Calculated properties

CdPb3Sn2Te6 in C2/m (under 1 GPa pressure) was studied in HSE, where its theoretical smallest direct gap equals 0.873 eV.
CoNi3Sn2 in P-3m1 (-3.6% biaxial strain in the (0001) plane, other dimensions held) was studied in GGA-PBEsol, where its density of states within about 0.2 eV of the Fermi level equals 0.611 states/eV per atom, its energy relative to the unstrained cell equals 54.57 meV/atom and its mean in-plane stress, positive in tension equals -19.77 GPa.
Within GGA-PBEsol, FeGaNV2 in P4/mmm (remark: without LO-TO splitting) is found to have a top optical phonon of 693 cm⁻¹.
Within GGA-PBEsol, Mg4NSb2 in I4/mmm (fixed Mg4Bi2N cell) is found to have a bulk modulus of 53 GPa.